Computed values

Calculations on TaNbNiPd (P4mm) with DFT-r2SCAN yield a states at the Fermi level per eV per atom of its element (Ta 5d) of 0.51, a states at the Fermi level per eV per atom of its element (Nb 4d) of 0.73, a states at the Fermi level per eV per atom of its element (Ni 3d) of 0.25 and a states at the Fermi level per eV per atom of its element (Pd 4d) of 0.16.
With DFT-r2SCAN, we obtain for AlPd6Sc5 (#71) a states at the Fermi level per eV per atom of its element (Sc 3d) of 0.63, a states at the Fermi level per eV per atom of its element (Pd 4d) of 0.20 and a states at the Fermi level per eV per atom of its element (Al 3p) of 0.51.
Calculations on CoFeTaSc (#216) with DFT-r2SCAN yield a states at the Fermi level per eV per atom of its element (Sc 3d) of 0.19, a states at the Fermi level per eV per atom of its element (Ta 5d) of 0.52, a states at the Fermi level per eV per atom of its element (Fe 3d) of 0.38 and a states at the Fermi level per eV per atom of its element (Co 3d) of 0.21.
With DFT-r2SCAN, we obtain for Nd2Co12P7 (P-6) a states at the Fermi level per eV per atom of its element (Nd 5d) of 0.36, a states at the Fermi level per eV per atom of its element (Co 3d) of 0.44 and a states at the Fermi level per eV per atom of its element (P 3p) of 0.20.
With DFT-r2SCAN, we obtain for Cu3Zr4P8 (#115) a states at the Fermi level per eV per atom of its element (Zr 4d) of 0.48, a states at the Fermi level per eV per atom of its element (Cu 3d) of 0.062 and a states at the Fermi level per eV per atom of its element (P 3p) of 0.14.
With DFT-r2SCAN, we obtain for Nb3W2Mo4 (P-3m1) a states at the Fermi level per eV per atom of its element (Nb 4d) of 0.35, a states at the Fermi level per eV per atom of its element (W 5d) of 0.33 and a states at the Fermi level per eV per atom of its element (Mo 4d) of 0.37.
With DFT-r2SCAN, we obtain for Ga2CuY2Ge (#187) a states at the Fermi level per eV per atom of its element (Y 4d) of 0.87, a states at the Fermi level per eV per atom of its element (Cu 3d) of 0.13, a states at the Fermi level per eV per atom of its element (Ga 4s) of 0.024, a states at the Fermi level per eV per atom of its element (Ga 4p) of 0.23, a states at the Fermi level per eV per atom of its element (Ge 4s) of 0.005 and a states at the Fermi level per eV per atom of its element (Ge 4p) of 0.34.
Calculations on AlRuMnV (#216) with DFT-r2SCAN yield a states at the Fermi level per eV per atom of its element (V 3d) of 0.28, a states at the Fermi level per eV per atom of its element (Mn 3d) of 1.22, a states at the Fermi level per eV per atom of its element (Ru 4d) of 0.48 and a states at the Fermi level per eV per atom of its element (Al 3p) of 0.041.
With DFT-r2SCAN, we obtain for Na5Sr3 (P4/mmm) a states at the Fermi level per eV per atom of its element (Sr 4d) of 1.02.
With DFT-r2SCAN, we obtain for Ga4CuRh (#141) a states at the Fermi level per eV per atom of its element (Rh 4d) of 0.53, a states at the Fermi level per eV per atom of its element (Cu 3d) of 0.084, a states at the Fermi level per eV per atom of its element (Ga 4s) of 0.063 and a states at the Fermi level per eV per atom of its element (Ga 4p) of 0.33.
Calculations on La4Al3Sn (Pmm2) with DFT-r2SCAN yield a states at the Fermi level per eV per atom of its element (La 5d) of 0.79, a states at the Fermi level per eV per atom of its element (La 4f) of 0.057, a states at the Fermi level per eV per atom of its element (Al 3p) of 0.39, a states at the Fermi level per eV per atom of its element (Sn 5s) of 0.009 and a states at the Fermi level per eV per atom of its element (Sn 5p) of 0.14.
Calculations on double perovskite ReNiSr2O6 with r²SCAN+U yield a states at the Fermi level per eV per atom of its element (Sr 4d) of 0.084, a states at the Fermi level per eV per atom of its element (Ni 3d) of 0.032, a states at the Fermi level per eV per atom of its element (Re 5d) of 2.14 and a states at the Fermi level per eV per atom of its element (O 2p) of 0.24.
Calculations on Ir2O2F3 (#15) with DFT-r2SCAN yield a states at the Fermi level per eV per atom of its element (Ir 5d) of 0.73, a states at the Fermi level per eV per atom of its element (O 2p) of 0.35 and a states at the Fermi level per eV per atom of its element (F 2p) of 0.056.
Calculations on GaSc6Te5 (#12) with r²SCAN+rVV10 yield a states at the Fermi level per eV per atom of its element (Sc 3d) of 0.97, a states at the Fermi level per eV per atom of its element (Ga 4s) of 0.004, a states at the Fermi level per eV per atom of its element (Ga 4p) of 0.085, a states at the Fermi level per eV per atom of its element (Te 5s) of 0.004 and a states at the Fermi level per eV per atom of its element (Te 5p) of 0.059.
Calculations on SnAgSc (#216) with DFT-r2SCAN yield a states at the Fermi level per eV per atom of its element (Sc 3d) of 0.27, a states at the Fermi level per eV per atom of its element (Ag 4d) of 0.013, a states at the Fermi level per eV per atom of its element (Sn 5s) of 0.001 and a states at the Fermi level per eV per atom of its element (Sn 5p) of 0.057.
Calculations on ZnAuZr (#194) with DFT-r2SCAN yield a states at the Fermi level per eV per atom of its element (Zr 4d) of 0.86, a states at the Fermi level per eV per atom of its element (Au 5d) of 0.078 and a states at the Fermi level per eV per atom of its element (Zn 3d) of 0.010.
With DFT-r2SCAN, we obtain for ScMgSn2 (I4/mmm) a states at the Fermi level per eV per atom of its element (Sc 3d) of 1.25, a states at the Fermi level per eV per atom of its element (Sn 5s) of 0.041 and a states at the Fermi level per eV per atom of its element (Sn 5p) of 0.30.
Calculations on ScY3 (#187) with DFT-r2SCAN yield a states at the Fermi level per eV per atom of its element (Y 4d) of 0.69 and a states at the Fermi level per eV per atom of its element (Sc 3d) of 0.75.
With DFT-r2SCAN, we obtain for RhMoV6 (#65) a states at the Fermi level per eV per atom of its element (V 3d) of 0.77, a states at the Fermi level per eV per atom of its element (Mo 4d) of 0.32 and a states at the Fermi level per eV per atom of its element (Rh 4d) of 0.24.
With DFT-r2SCAN, we obtain for Ag4CuMg5 (#123) a states at the Fermi level per eV per atom of its element (Cu 3d) of 0.055 and a states at the Fermi level per eV per atom of its element (Ag 4d) of 0.025.
Calculations on Y3Pd2PtSn3 (P-62m) with DFT-r2SCAN yield a states at the Fermi level per eV per atom of its element (Y 4d) of 0.43, a states at the Fermi level per eV per atom of its element (Pd 4d) of 0.12, a states at the Fermi level per eV per atom of its element (Pt 5d) of 0.15, a states at the Fermi level per eV per atom of its element (Sn 5s) of 0.027 and a states at the Fermi level per eV per atom of its element (Sn 5p) of 0.20.
Calculations on Au8Cu2Mg (#12) with DFT-r2SCAN yield a states at the Fermi level per eV per atom of its element (Cu 3d) of 0.12 and a states at the Fermi level per eV per atom of its element (Au 5d) of 0.076.
Calculations on CuIrCa2 (#38) with DFT-r2SCAN yield a states at the Fermi level per eV per atom of its element (Ca 3d) of 0.19, a states at the Fermi level per eV per atom of its element (Ir 5d) of 0.48 and a states at the Fermi level per eV per atom of its element (Cu 3d) of 0.14.
Calculations on Zn2Ni2La3 (#12) with DFT-r2SCAN yield a states at the Fermi level per eV per atom of its element (La 5d) of 1.26, a states at the Fermi level per eV per atom of its element (La 4f) of 0.12, a states at the Fermi level per eV per atom of its element (Ni 3d) of 0.47 and a states at the Fermi level per eV per atom of its element (Zn 3d) of 0.012.